Calculated properties

Within DFT-r2SCAN, Lu2In (space group P63/mmc) (remark: without LO-TO splitting) is found to have a top optical phonon of 144 cm-1.